| Compound | System | Theory | Remark | Result |
|---|---|---|---|---|
| freestanding anatase (I41/amd) TiO<sub>2</sub> (101) slab with 6 cation layers | 2 × 1 lateral supercell, no passivation, Nd_Ti ×2 and V_O ×1 per 39 Å² cell, dopants in the outermost cation plane | one-shot HSE06 on r2SCAN+rVV10 orbitals and geometries | not checked against measurements; one-shot gaps come out too wide in this compound; the k-mesh can miss a band edge; 4f levels left out | electron affinity (face near the dopants) 2.44 eV; electron affinity (far face) 4.20 eV; calculated band gap (counting any surface states) 4.2 eV |
| free-standing (100) slab of tetragonal (P42/nmc) Hf<sub>0.5</sub>Zr<sub>0.5</sub>O<sub>2</sub> with 7 cation layers | indexed with a = 3.6 Å, b = 3.6 Å, c = 5.2 Å, alternating Hf/Zr layers, no adsorbates | r2SCAN+rVV10 | not checked against measurements; it may have no barrier to the lower form; only metastable; the k-mesh can miss a band edge | electron affinity (mean of both faces) 2.59 eV |
| 6-cation-layer free-standing (0001) slab of hexagonal wurtzite ZnO (P63mc) | 2×2 supercell, 4 NH<sub>2</sub>⁻ adsorbed on the positive surface and as many H⁺ on the negative surface per 36 Å² cell | r2SCAN+rVV10 | not checked against measurements; some molecules are loosely bound and turn easily; sensitive to the arrangement of H; the k-mesh can miss a band edge | electron affinity (from the bulk band edge, polarization's positive face) 2.91 eV; electron affinity (from the bulk band edge, polarization's negative face) 3.03 eV |
| Pca2_1 ZrO<sub>2</sub> (101) slab in vacuum (5 cation layers) | without surface passivation, polar axis along [001] | HSE06 on r2SCAN+rVV10 geometries | not checked against measurements; it may have no barrier to the lower form; only metastable; the k-mesh can miss a band edge | electron affinity (from the bulk band edge, polarization's positive face) 0.92 eV; electron affinity (from the bulk band edge, polarization's negative face) 2.44 eV |